Simulation summary

Ac₂CuPdO₆ (actinium copper palladium oxide) in P2₁/c / r²SCAN+U / n(Ac 5f) per atom summed over filled states: 0.4 / band center ε_5f − E_VBM of occupied Ac states: -2.50 eV / n(O 2p) per atom summed over filled states: 4.8 / band center ε_2p − E_VBM of occupied O states: -2.38 eV